Simulation summary

bare Cu(111) slab, reaction HfCp(OMe)3 → Hf(OMe)3* + C5H5* (HfCp(OMe)3 = (cyclopentadienyl)trimethoxohafnium), supercell area 0.88 nm², p_gas = 10 Pa
functional: transition-state theory on r2SCAN+rVV10
remark: this method missed its lab check on sticking probabilities; crowded by its periodic images
log10 of the reverse rate constant in s⁻¹ (250 °C): -0.4

a-Al2O3 with 7.2 F/nm², reaction F* + HfCl4 → Cl* + HfFCl3 at a full inhibitor layer of aniline (bound by aniline → aniline*; 0.9 per nm²), supercell area 1.11 nm², p_gas = 10 Pa
functional: transition-state theory on optB88-vdW//r2SCAN+rVV10
remark: not checked against measurements; in the adsorbed product the ligand only bridges to the surface; one patch of a glass that a learned potential made; the slab has a lower form; with estimated vibrations
log10 of the reverse rate constant in s⁻¹ (250 °C): 10.3
Arrhenius activation energy of desorption of the gaseous product (250 °C): 1.18 eV
log10 of the rate constant of desorption of the gaseous product in s⁻¹ (250 °C): 6.3

bare Mo(110) slab, reaction MoCl5 → MoCl4* + Cl* at a full inhibitor layer of FC6H4NH2 (bound by FC6H4NH2 → C6H5NF* + ½ H2; 2.6 per nm²), supercell area 1.54 nm², p_gas = 10 Pa
functional: transition-state theory on optB88-vdW//r2SCAN+rVV10
remark: not checked against measurements; from a constrained structure, not a true saddle; other bonds change too; the inhibitors move aside, over an unknown barrier; with estimated vibrations
log10 of the reverse rate constant in s⁻¹ (400 °C): 10.1

a-SiO2 (4.1 OH/nm²), reaction O-[C3H9Si]* + Ni(dmap)2 → O-Ni(dmap)* + [C3H9Si]dmap (Ni(dmap)2 = bis(1-dimethylamino-2-propoxo)nickel) at a full inhibitor layer of (dimethylamino)trimethylsilane (bound by SiMe3(NMe2) + H* → SiC3H9* + C2H7N; 2.8 per nm²), supercell area 1.45 nm², p_gas = 10 Pa
functional: transition-state theory on optB88-vdW//r2SCAN+rVV10
remark: not checked against measurements; a higher saddle may lie on the way; one patch of a glass that a learned potential made; the slab has a lower form; with estimated vibrations
log10 of the reverse rate constant in s⁻¹ (250 °C): 5.9
log10 of the reaction probability per collision (250 °C): -27.9

bare W(110), reaction [C4H9S]* + MoO2Cl2 → Cl* + [C4H9S]MoO2Cl* at a full inhibitor layer of butanethiol (bound by BuSH → C4H9S* + ½ H2; 6.1 per nm²), 1.48 nm² cell, gas at 10 Pa
functional: transition-state theory on rev-vdW-DF2//r2SCAN+rVV10
remark: not checked against measurements; from a constrained structure, not a true saddle; the top may be a constrained point on the way into the layer; with estimated vibrations
log10 of the reverse rate constant in s⁻¹ (400 °C): -6.4
log10 of the reaction probability per collision (400 °C): -20.3

a-HfO2 (6.7 OH/nm²), reaction [C6H6O3P]* + HfCl4 → Cl* + [C6H6O3P]HfCl3* at a full inhibitor layer of phenylphosphonic acid (bound by PhPO3H2 + OH* → PC6H5O3* + H* + H2O; 3.3 per nm²), supercell area 1.19 nm², p_gas = 10 Pa
functional: transition-state theory on HSE06-D3(BJ)//r2SCAN+rVV10
remark: not checked against measurements; from a constrained structure, not a true saddle; in the adsorbed product the ligand only bridges to the surface; one patch of a glass that a learned potential made; the top may be a constrained point on the way into the layer; the top of the way in, as none of the reaction's own was located; with estimated vibrations
log10 of the reverse rate constant in s⁻¹ (250 °C): 5.2

bare (100) face of TiN, reaction Ru(EtCp)(NC4H4) → C11H12NRu* + H* (by C-H scission, on the surface's metal atoms; Ru(EtCp)(NC4H4) = (ethylcyclopentadienyl)(pyrrolyl)ruthenium) at a full inhibitor layer of aniline (bound by aniline → C6H6N* + ½ H2; 4.5 per nm²), less one molecule per cell,, supercell area 1.78 nm², p_gas = 10 Pa
functional: transition-state theory on rev-vdW-DF2//r2SCAN+rVV10
remark: not checked against measurements; other bonds change too; with estimated vibrations
log10 of the reverse rate constant in s⁻¹ (250 °C): 11.0

Si(100)-(2×1) surface with one OH and one H per dimer and all OH groups aligned on one side of the row, reaction O-H* + MoCl5 → O-MoCl4* + HCl at a full inhibitor layer of (dimethylamino)trimethylsilane (bound by SiMe3(NMe2) + H* → SiC3H9* + C2H7N; 3.4 per nm²), less one molecule per cell,, supercell area 1.18 nm², p_gas = 10 Pa
functional: transition-state theory on optB88-vdW//r2SCAN+rVV10
remark: not checked against measurements; its electronic state is in doubt; with estimated vibrations
log10 of the reverse rate constant in s⁻¹ (400 °C): 2.9
log10 of the reaction probability per collision (400 °C): -6.3

bare Ru(0001) slab, reaction C6H13S* → C6H13* + S* at a full inhibitor layer of hexanethiol (bound by HexSH → C6H13S* + ½ H2; 5.7 per nm²), slab cell with a surface area of 1.57 nm²
functional: transition-state theory on r2SCAN+rVV10
remark: this method missed its lab check on layers' densities and losses; the products may lie far above their lowest places; with estimated vibrations
log10 of the reverse rate constant in s⁻¹ (250 °C): 9.8

wurtzite CoO(0001) with 5.7 bridging OH per nm² (a model of cobalt's native oxide), reaction Ru(PhEt)(Et-chd) → Ru(PhEt)* + Et-chd (Ru(PhEt)(Et-chd) = (1-ethyl-1,4-cyclohexadiene)(ethylbenzene)ruthenium), 1.40 nm² cell, gas at 10 Pa
functional: transition-state theory on r2SCAN+rVV10
remark: this method missed its lab check on sticking probabilities; a lower path may exist
log10 of the reverse rate constant in s⁻¹ (250 °C): 4.7
log10 of the reaction probability per collision (250 °C): -8.3

bare Co(0001) slab, reaction CoCp2 → C10H9Co* + H* (by C-H scission; CoCp2 = bis(cyclopentadienyl)cobalt) at a full inhibitor layer of butanethiol (bound by BuSH → C4H9S* + ½ H2; 6.1 per nm²), less one molecule per cell,, supercell area 1.47 nm², p_gas = 10 Pa
functional: transition-state theory on rev-vdW-DF2//r2SCAN+rVV10
remark: not checked against measurements; a higher saddle may lie on the way; an unconfirmed saddle; with estimated vibrations
log10 of the reverse rate constant in s⁻¹ (250 °C): 7.8
log10 of the reaction probability per collision (250 °C): -13.7

a-Si3N4 with 4.3 NH2/nm² and 4.3 NH/nm², reaction C8H18O3P* + H2 → OctPO3H2 + H* at a full inhibitor layer of octylphosphonic acid (bound by OctPO3H2 + NH2* → PC8H18O3* + NH3; 4.3 per nm²), supercell area 1.16 nm², p_gas = 10 Pa
functional: transition-state theory on r2SCAN+rVV10
remark: this method missed its lab check on layers' densities and losses; its edge-sharing tetrahedra may be unusually reactive; one patch of a glass that a learned potential made; the slab has a lower form
log10 of the reverse rate constant in s⁻¹ (250 °C): -1.3
Arrhenius activation energy of desorption of the gaseous product (250 °C): 2.13 eV
log10 of the prefactor of desorption of the gaseous product in s⁻¹ (250 °C): 20.8
log10 of the rate constant of desorption of the gaseous product in s⁻¹ (250 °C): 0.3
log10 of the reaction probability per collision (250 °C): -27.9